Calculated properties

ωB97M-V/SMD//B3LYP-D4 predicts that the aqueous cleavage of the Si-H bond of Si(SiH3)2F-H (a cluster model of silicon) by OH⁻ with N(CH3)4⁺ (3 further explicit waters, etchant at 1 mol/L, its parts already together, associative path) (remark: this method missed its lab check) has a gas-phase electronic contribution to the activation free energy at 25 °C of 74.0 kJ/mol, a solvation contribution to the Gibbs free energy of activation (implicit solvent, 25 °C) of -8.1 kJ/mol, a ZPE part of the Gibbs barrier (25 °C) of -14.6 kJ/mol, a thermal enthalpy contribution to ΔG‡ at 25 °C of -3.2 kJ/mol and a -TΔS term in the Gibbs free energy barrier at 25 °C of 5.0 kJ/mol.
ωB97M-V/SMD//B3LYP-D4 gives the aqueous cleavage of the Ge-Ge bond of GeH(GeH3)(OH)-GeH3 (a cluster model of germanium) by NH2O⁻ (3 further explicit waters, etchant at 1 mol/L, associative path) (remark: this method missed its lab check; ωB97M-V's barriers for Ge and SiGe are far above those from measured etch rates) a gas-phase electronic contribution to the activation free energy at 25 °C of -32.9 kJ/mol, a solvation contribution to the Gibbs free energy of activation (implicit solvent, 25 °C) of 66.7 kJ/mol, a ZPE part of the Gibbs barrier (25 °C) of -9.2 kJ/mol, a thermal enthalpy contribution to ΔG‡ at 25 °C of 3.0 kJ/mol and a -TΔS term in the Gibbs free energy barrier at 25 °C of 45.3 kJ/mol.
ωB97M-V/SMD//B3LYP-D4 predicts that the aqueous reaction of water with the SiO2 model cluster SiF3-OSiH3 that breaks the Si–O bond (pure water, 4 explicit water molecules added, via the associative pathway) (remark: this method missed its lab check) has a gas-phase electronic contribution to the activation free energy at 25 °C of 5.4 kJ/mol, a solvation contribution to the Gibbs free energy of activation (implicit solvent, 25 °C) of -26.0 kJ/mol, a ZPE part of the Gibbs barrier (25 °C) of 3.8 kJ/mol, a thermal enthalpy contribution to ΔG‡ at 25 °C of 0.1 kJ/mol and a -TΔS term in the Gibbs free energy barrier at 25 °C of 49.2 kJ/mol.
ωB97M-V/SMD//B3LYP-D4 gives silicon–carbon bond cleavage by the F⁻ ion in water for SiC or SiCO modeled as the cluster Si(OH)3-CH2Si(OH)3 (3 added explicit waters, c(etchant) = 1 mol/L, along the associative path) (remark: this method missed its lab check) a gas-phase electronic contribution to the activation free energy at 25 °C of -62.6 kJ/mol, a solvation contribution to the Gibbs free energy of activation (implicit solvent, 25 °C) of 104.1 kJ/mol, a ZPE part of the Gibbs barrier (25 °C) of 16.2 kJ/mol, a thermal enthalpy contribution to ΔG‡ at 25 °C of -8.1 kJ/mol and a -TΔS term in the Gibbs free energy barrier at 25 °C of 75.6 kJ/mol.
ωB97M-V/SMD//B3LYP-D4 gives the aqueous cleavage of the Ge-O bond of GeH(GeH3)2-OH (a cluster model of germanium) by OH⁻ (3 added explicit waters, c(etchant) = 1 mol/L, along the associative path) (remark: this method missed its lab check) a gas-phase electronic contribution to the activation free energy at 25 °C of -59.7 kJ/mol, a solvation contribution to the Gibbs free energy of activation (implicit solvent, 25 °C) of 38.5 kJ/mol, a ZPE part of the Gibbs barrier (25 °C) of 1.9 kJ/mol, a thermal enthalpy contribution to ΔG‡ at 25 °C of -1.4 kJ/mol and a -TΔS term in the Gibbs free energy barrier at 25 °C of 57.2 kJ/mol.
ωB97M-V/SMD//B3LYP-D4 predicts that the aqueous cleavage of the Sn-O bond of Sn(CH3)2(OH)-OSn(OH)2CH3 (a cluster model of a tin-oxo resist) by HF with H3O⁺ (pathway with the new ligand coordinating to the metal first, 3 additional explicit waters, preformed etchant complex at 1 mol/L) (remark: this method missed its lab check; a lower path may exist; the metal has fewer neighbors than in many solids, so may react far more easily than its film; the metal may hold too few waters; ωB97M-V's barriers on metals are below measured ones; forms with a further bridge, which can be much lower, were left out) has a gas-phase electronic contribution to the activation free energy at 25 °C of 91.5 kJ/mol, a solvation contribution to the Gibbs free energy of activation (implicit solvent, 25 °C) of -47.8 kJ/mol, a ZPE part of the Gibbs barrier (25 °C) of -5.8 kJ/mol, a thermal enthalpy contribution to ΔG‡ at 25 °C of 3.3 kJ/mol and a -TΔS term in the Gibbs free energy barrier at 25 °C of -9.6 kJ/mol.
ωB97M-V/SMD//B3LYP-D4 gives In(OH)2(H2O)–AsH2 + H3O⁺(aq) (In–As acid hydrolysis, InAs cluster model) (1 M etchant, +6 explicit H2O, hydrolytic cleavage) (remark: this method missed its lab check; the metal has fewer neighbors than in many solids, so may react far more easily than its film; the metal may hold too few waters; ωB97M-V's barriers on metals are below measured ones) a gas-phase electronic contribution to the activation free energy at 25 °C of 144.6 kJ/mol, a solvation contribution to the Gibbs free energy of activation (implicit solvent, 25 °C) of -33.8 kJ/mol, a ZPE part of the Gibbs barrier (25 °C) of -18.0 kJ/mol, a thermal enthalpy contribution to ΔG‡ at 25 °C of -1.7 kJ/mol and a -TΔS term in the Gibbs free energy barrier at 25 °C of 3.6 kJ/mol.
ωB97M-V/SMD//B3LYP-D4 gives the Si–N bond-breaking step in the wet etching of SiCN (modeled by the Si(CH3)(OH)2-NHSiH3 cluster) by aqueous HF with H3PO4 (associative mechanism, 3 additional explicit waters, preformed etchant complex at 1 mol/L) (remark: this method missed its lab check; ωB97M-V's Si-N barriers are far below those from measured etch rates) a gas-phase electronic contribution to the activation free energy at 25 °C of -70.4 kJ/mol, a solvation contribution to the Gibbs free energy of activation (implicit solvent, 25 °C) of 33.7 kJ/mol, a ZPE part of the Gibbs barrier (25 °C) of 10.8 kJ/mol, a thermal enthalpy contribution to ΔG‡ at 25 °C of -3.5 kJ/mol and a -TΔS term in the Gibbs free energy barrier at 25 °C of 64.6 kJ/mol.